At the DFT (LDA) level, Na6MnTe4 (space group P63mc) shows a largest local magnetic moment (spin contribution) of 3.981 μB.
At the DFT-HSE06 level, orthorhombic HfO8Sn2Ti (space group Imm2) shows a calculated VBM–CBM gap of 3.63 eV.
At the DFT-PBEsol level, a neutral O interstitial in TaNb2N3 (space group P-6m2) (under +1.5% of biaxial strain in the (0001) plane, 24-atom cell) shows a density of electronic states g(E) within roughly 0.4 eV on either side of the Fermi level of 0.073 states/eV per atom.
According to DFT-PBE, a (0001)-cut slab of La3Sc (approximately 8 Å thick, with Lu on the outermost La sites) has a workfunction of 2.79 eV.
According to DFT-r2SCAN, hexagonal Ge2Pd12Si3Zr (space group P-6) has a ρ_calc of 9.847 g/cm^3, an average nearest-neighbor distance ⟨d_NN⟩ of 2.497 Å, a unit-cell parameter a of 6.853 Å, a lattice constant c of 6.625 Å, a Ge–neighbour distance averaged over the 9 closest atoms of 2.666 Å and a Zr–neighbour distance averaged over the 9 closest atoms of 2.724 Å.
According to DFT-PBE, the (001) surface of rocksalt cesium chloride (space group Fm-3m) (film thickness 13.8 Å) has a CBM depth below vacuum of 1.05 eV.
According to mBJ, triclinic HfS8V2Zr (space group P1) has a largest local magnetic moment (spin contribution) of 1.050 μB.
According to DFT-PBEsol, an antimony-for-tin substitution (SbSn) in trigonal C6Si5Sn (space group P3m1) (1 out of 4) has a unit-cell parameter a of 3.157 Å, a lattice constant c of 15.56 Å, a mean dopant–neighbour distance over the 4 closest atoms of 2.067 Å and a relative variation of the volume per atom of -0.193 %.